First-principles data

Q: What does r2SCAN+rVV10 give for monoclinic KNbCl6 [P21]?
A: The net spin moment is 0.00 μB/atom.

Task: estimate the DFT-PBE result for cubic TaRe [Pm-3m].
Answer: net spin moment 0.00 μB/atom

Task: estimate the DFT-r2SCAN result for NaBF4 [P21/m].
Answer: net spin moment 0.00 μB/atom

Q: What does DFT-r2SCAN give for monoclinic Na5Cu4O9 [C2/m]?
A: The net spin moment is 0.00 μB/atom.